Simulation summary

crystal	space group	case	method	remark	result
L12 Pt₃Ag	Pm3̄m, cubic	+1.6% equibiaxial strain in (001)	SevenNet-l3i5 (machine-learned potential)	without LO-TO splitting	highest phonon wavenumber at q = 0 (without LO–TO splitting) 173 cm⁻¹
PbGeSi4	Cm	-	DFT-r2SCAN	-	calculated Eg^dir 0.504 eV
chalcopyrite MgSnAs₂	-	-	DFT-PBEsol	-	atomic volume 27.6 Å³ per atom
intermetallic Mo₂WRh₅	Amm2, orthorhombic	-	r2SCAN-L	-	D(E) averaged from about 0.4 eV below to about 0.4 eV above EF 0.813 states/eV per atom